Simulation summary

Crystal	Case	Functional	Remark	Result
amorphous SiO2 with a surface OH density of 4.1 nm⁻²	C atom (in a molecule with no bond to the surface; bonded to 3 H and Si; one of 2 alike) of intact adsorbed SiMe2(NMe2)2, 0.69 nm⁻² coverage	HSE06 ΔSCF on r²SCAN+rVV10 geometries	its lab check passed, but had no case like this; one small patch, and a learned potential made the glass; the surface is metastable, as it has a lower form	C 1s core-level binding energy (CLBE, from the surface's pre-adsorption vacuum level, aligned to one measured peak) 290.33 eV
Rh(111) (clean surface)	C atom (bonded to O and Co; one of 2 alike) of intact adsorbed dicobalt hexacarbonyl tert-butylacetylene, 1.01 nm⁻² coverage	PBEsol ΔSCF on r²SCAN+rVV10 geometries	its lab check passed, but had no case like this; at best metastable, as a reacted form is lower	carbon 1s electron binding energy below the Fermi level after calibration against a single experimental peak 286.29 eV
Ir(111)-(2×2) with 0.25 ML of O in fcc sites	C atom (in C3H9Si; bonded to 3 H and Si; one of 3 alike) of reacted SiMe3Cl (split into C3H9Si (on O) and Cl (on Ir)), 0.98 nm⁻² coverage	RPBE ΔSCF on r²SCAN+rVV10 geometries	its lab check passed, but had no case like this; other products may be lower	carbon 1s electron binding energy below the Fermi level after calibration against a single experimental peak 283.49 eV
hydroxylated monoclinic HfO2(-111), with 2.3 terminal OH and 2.3 bridging OH per nm²	C atom (in C8H8O2Ru; bonded to O and Ru; one of 2 alike) of the adsorbed product of the step Ru(chd)(CO)3 → Ru(chd)(CO)2* + CO (chd = 1,3-cyclohexadiene), coverage 0.76 per nm²	r²SCAN ΔSCF on r²SCAN+rVV10 geometries	its lab check passed, but had no case like this; the product may have lower forms	C 1s core-level binding energy (CLBE, from the surface's pre-adsorption vacuum level, aligned to one measured peak) 291.91 eV
bare cubic TaN(100), distorted	C atom (in C3H10NSi; bonded to 3 H and Si, and to Ta of the surface) of reacted SiMe3(NHSiMe3) (split into C3H10NSi (on Ta) and C3H9Si (on Ta)), coverage 0.65 per nm²	RPBE ΔSCF on r²SCAN+rVV10 geometries	its lab check passed, but had no case like this; the thin slab distorts; the surface is metastable, as it has a lower form; the slab is probably too thin, so it may be 0.4 eV off; other products may be lower	carbon 1s electron binding energy below the Fermi level after calibration against a single experimental peak 284.85 eV
gaseous dichlorobis(cyclopentadienyl)titanium (TiCp2Cl2)	C atom (bonded to H, 2 C and Ti; one of 10 alike), single molecule in vacuum	HSE06 ΔSCF on r²SCAN+rVV10 geometries	-	C 1s binding energy (referenced to the vacuum level, calibrated to one measured line) 290.61 eV; C 1s XPS peak shift in binding energy, referenced to C with 4 bonded H neighbours in CH4 vapour -0.23 eV
bare a-InGaZnO4	C atom (bonded to H, N and 2 C; one of 2 alike) of intact adsorbed SiH3(NiPr2), 0.86 nm⁻² coverage	HSE06 ΔSCF on r²SCAN+rVV10 geometries	its lab check passed, but had no case like this; one small patch, and a learned potential made the glass; partly dissociated, with a bond stretched by over 18%; at best metastable, as a reacted form is lower; a bond of the surface opens	C 1s core-level binding energy (CLBE, from the surface's pre-adsorption vacuum level, aligned to one measured peak) 292.16 eV
gaseous dimethylamine (HNMe2)	C atom (bonded to 3 H and N; one of 2 alike), single molecule in vacuum	RPBE ΔSCF on r²SCAN+rVV10 geometries	-	C 1s binding energy (referenced to the vacuum level, calibrated to one measured line) 291.35 eV; C 1s XPS peak shift in binding energy, referenced to C with 4 bonded H neighbours in CH4 vapour 0.51 eV
amorphous Al2O3 with a surface OH density of 7.2 nm⁻²	C atom (bonded to 3 H and N; one of 2 alike) of intact adsorbed SiMe3(NMe2), 0.90 nm⁻² coverage	PBEsol ΔSCF on r²SCAN+rVV10 geometries	its lab check passed, but had no case like this; one small patch, and a learned potential made the glass; the surface is metastable, as it has a lower form	C 1s core-level binding energy (CLBE, from the surface's pre-adsorption vacuum level, aligned to one measured peak) 291.10 eV
bare TiN(100)	C atom (in C9H17HfN2; bonded to 3 H and N; one of 4 alike) of the adsorbed product of the step HfCp(NMe2)3 → Hf(C5H5)(NMe2)2* + NMe2*, coverage 0.86 per nm²	RPBE ΔSCF on r²SCAN+rVV10 geometries	its lab check passed, but had no case like this; the program warned about the relaxation's electronic state; the product may have lower forms; the hole is probably overscreened in this small cell	carbon 1s electron binding energy below the Fermi level after calibration against a single experimental peak 286.47 eV
bare Si(100) slab with p(2×2) dimer buckling	C atom (bonded to 3 H and Si; one of 3 alike) of intact adsorbed SiMe3F, 0.85 nm⁻² coverage	HSE06 ΔSCF on r²SCAN+rVV10 geometries	its lab check passed, but had no case like this; at best metastable, as a reacted form is lower	C 1s core-level binding energy (CLBE, from the surface's pre-adsorption vacuum level, aligned to one measured peak) 289.93 eV
bare CoSi2(111), ending in a Si-Co-Si trilayer	C atom (bonded to 3 H and C; C-C 1.52 Å) of intact adsorbed acetylacetone (enol), coverage 0.91 per nm²	PBEsol ΔSCF on r²SCAN+rVV10 geometries	its lab check passed, but had no case like this	carbon 1s electron binding energy below the Fermi level after calibration against a single experimental peak 284.32 eV
clean NiSi(010) (Pnma setting, b the shortest axis)	C atom (bonded to H, 2 C and Mg; one of 5 alike) of intact adsorbed MgCp2, 0.89 nm⁻² coverage	PBEsol ΔSCF on r²SCAN+rVV10 geometries	its lab check passed, but had no case like this; the thin slab distorts; the surface is metastable, as it has a lower form; partly dissociated, with a bond stretched by over 18%; at best metastable, as a reacted form is lower; a charge-transfer final state, so the main line may lie higher	carbon 1s electron binding energy below the Fermi level after calibration against a single experimental peak 284.42 eV
bare RuAl(110)	C atom (in C2H6Al; bonded to 3 H and Al, and to Ru of the surface) of reacted AlHMe2 (split into C2H6Al (on Ru) and H (on Ru)), coverage 1.00 per nm²	RPBE ΔSCF on r²SCAN+rVV10 geometries	its lab check passed, but had no case like this; other products may be lower	carbon 1s electron binding energy below the Fermi level after calibration against a single experimental peak 283.59 eV
AlN(10-10) with 1 ML of NH2 on Al and 1 ML of H on N (1 ML = one per top-layer atom of that element)	C atom (in C4H10AlO; bonded to H, O and 2 C) of the adsorbed product of the step N-H* + AlMe2(OiPr) → N-AlMe(OiPr)* + CH4, 1.08 nm⁻² coverage	PBEsol ΔSCF on r²SCAN+rVV10 geometries	its lab check passed, but had no case like this; the product may have lower forms	C 1s core-level binding energy (CLBE, from the surface's pre-adsorption vacuum level, aligned to one measured peak) 290.84 eV
gaseous tris(dimethylamido)(isopropyl)tin (Sn(iPr)(NMe2)3)	C atom (bonded to 3 H and C; one of 2 alike), isolated molecule	r²SCAN ΔSCF on r²SCAN+rVV10 geometries	-	C 1s binding energy (referenced to the vacuum level, calibrated to one measured line) 290.43 eV; C 1s XPS peak shift in binding energy, referenced to C with 4 bonded H neighbours in CH4 vapour -0.41 eV; initial-state component of the C 1s binding energy shift with respect to C coordinated by 4 H atoms in gaseous CH4 0.52 eV; final-state relaxation contribution to the C 1s chemical shift from carbon bonded to 4 hydrogen atoms in the free CH4 molecule -0.93 eV